First-principles data

With ωB97X-D3(BJ), we obtain for gaseous Si(O)MeCl⁺ (doublet, cation of: chloro(methyl)oxosilicon) a Si–O distance of 1.621 Å, a Si–C distance of 1.812 Å, a Si–Cl distance of 1.948 Å, an angle C-Si-Cl of 127 °, an angle C-Si-O of 119 ° and an angle Cl-Si-O of 113 °. With B3LYP-D4/C-PCM, we obtain for the first intermediate in the aqueous cleavage of the Si-O bond of SiF3-OSi(CH3)3 (a cluster model of a silylated oxide or low-k film) by acid hydrolysis with H3O⁺ (3 further explicit waters, etchant at 1 mol/L, associative path; at this point: adduct) a d(Si–O) for the bond to the leaving group of 1.628 Å. With B3LYP-D4/C-PCM, we obtain for the fourth intermediate in the aqueous cleavage of the Si-O bond of Si(NH2)3-OSiH3 (a cluster model of silicon oxynitride) by HF with H3O⁺ (3 further explicit waters, etchant at 1 mol/L, its parts already together, associative path; at this point: adduct) a d(Si–O) for the bond to the leaving group of 1.734 Å, a Si-F bond length (entering group) of 1.731 Å and a bond angle between the newly attached and departing groups of 91 °. Calculations on TS2 (Si–O bond cleavage, SiO2 model cluster Si(OSiH3)3-OSiH3, aqueous F⁻ etchant) (3 further explicit waters, etchant at 1 mol/L, associative path; at this point: Si-O breaks) with B3LYP-D4/C-PCM yield a d(Si–O) for the bond to the leaving group of 2.420 Å and an imaginary frequency magnitude of 164 cm⁻¹. Calculations on the first transition state in the aqueous cleavage of the Si-O bond of Si(OH)3-OSi(OH)3 (a cluster model of SiO2) by NH3 (3 further explicit waters, etchant at 1 mol/L, associative path; at this point: Si-N forms) with B3LYP-D4/C-PCM yield a d(Si–O) for the bond to the leaving group of 1.631 Å, an imaginary frequency magnitude of 187 cm⁻¹, a Si···N distance for the bond being formed of 2.399 Å and a forming bond–leaving group bond angle of 81 °. Calculations on the first transition state in the aqueous cleavage of the Si-O bond of Si(OH)3-OGe(OH)3 (a cluster model of SiGe's oxide) by HF with H3O⁺ (3 further explicit waters, etchant at 1 mol/L, its parts already together, associative path; at this point: Si-F forms and H transfer) with B3LYP-D4/C-PCM yield a d(Si–O) for the bond to the leaving group of 1.643 Å, an imaginary frequency magnitude of 181 cm⁻¹, a Si···F distance for the bond being formed of 2.078 Å and a forming bond–leaving group bond angle of 86 °. With B3LYP-D4/C-PCM, we obtain for the first intermediate in the aqueous cleavage of the Si-O bond of Si(CH3)(OH)2-OH (a cluster model of a low-k organosilicate) by H3PO4 (3 further explicit waters, etchant at 1 mol/L, associative path; at this point: adduct) a d(Si–O) for the bond to the leaving group of 1.685 Å. With B3LYP-D4/C-PCM, we obtain for the third transition state in the aqueous cleavage of the Si-O bond of Si(OH)2-O in the ring Si(OH)2O(Si(OH)2O)3 (a cluster model of SiO2) by water (3 further explicit waters, in pure water, associative path; at this point: H transfer) a d(Si–O) for the bond to the leaving group of 1.865 Å and an imaginary frequency magnitude of 407 cm⁻¹. Calculations on the fourth transition state in the aqueous cleavage of the Si-O bond of SiF3-OSi(OH)3 (a cluster model of SiO2) by NH3 (3 further explicit waters, etchant at 1 mol/L, associative path; at this point: H transfer) with B3LYP-D4/C-PCM yield a d(Si–O) for the bond to the leaving group of 1.854 Å and an imaginary frequency magnitude of 580 cm⁻¹. With B3LYP-D4/C-PCM, we obtain for the intermediate in the aqueous cleavage of the Si-O bond of Si(SiH3)3-OH (a cluster model of silicon) by F⁻ (3 further explicit waters, etchant at 1 mol/L, associative path; at this point: adduct) a d(Si–O) for the bond to the leaving group of 1.851 Å, a Si-F bond length (entering group) of 1.863 Å and a bond angle between the newly attached and departing groups of 177 °. With B3LYP-D4/C-PCM, we obtain for Si(OH)3-OC2H5 (solvent: water) (bond at the dash intact, prior to any attack) a d(Si–O) for the bond to the leaving group of 1.627 Å. Calculations on the second intermediate in the aqueous cleavage of the Si-O bond of Si(OSiH3)3-OH (a cluster model of SiO2) by HF with HCl (3 further explicit waters, etchant at 1 mol/L, its parts already together, associative path; at this point: adduct) with B3LYP-D4/C-PCM yield a d(Si–O) for the bond to the leaving group of 1.682 Å, a Si-F bond length (entering group) of 1.702 Å and a bond angle between the newly attached and departing groups of 92 °. Calculations on the second transition state in the aqueous cleavage of the Si-O bond of Si(OH)2F-OSiH3 (a cluster model of SiO2) by acid hydrolysis with H3O⁺ (4 further explicit waters, etchant at 1 mol/L, associative path; at this point: H transfer) with B3LYP-D4/C-PCM yield a d(Si–O) for the bond to the leaving group of 1.657 Å and an imaginary frequency magnitude of 453 cm⁻¹. With B3LYP-D4/C-PCM, we obtain for the second transition state in the aqueous cleavage of the Si-O bond of SiF3-OSi(NH2)3 (a cluster model of silicon oxynitride) by F⁻ (3 further explicit waters, etchant at 1 mol/L, associative path; at this point: Si-O forms) a d(Si–O) for the bond to the leaving group of 1.670 Å, an imaginary frequency magnitude of 104 cm⁻¹, a Si···O distance for the bond being formed of 2.783 Å and a forming bond–leaving group bond angle of 79 °. Calculations on the second transition state in the aqueous cleavage of the Si-O bond of Si(OSiH3)(CH3)2-OSiH3 (a cluster model of a low-k organosilicate) by HF (3 further explicit waters, etchant at 1 mol/L, associative path; at this point: Si-O breaks and 2 H transfers) with B3LYP-D4/C-PCM yield a d(Si–O) for the bond to the leaving group of 1.928 Å and an imaginary frequency magnitude of 461 cm⁻¹. With B3LYP-D4/C-PCM, we obtain for the first transition state in the aqueous cleavage of the Si-O bond of Si(OH)3-OB(OH)2 (a cluster model of borosilicate glass) by water (3 further explicit waters, in pure water, associative path; at this point: Si-O forms) a d(Si–O) for the bond to the leaving group of 1.692 Å, an imaginary frequency magnitude of 136 cm⁻¹, a Si···O distance for the bond being formed of 2.247 Å and a forming bond–leaving group bond angle of 177 °.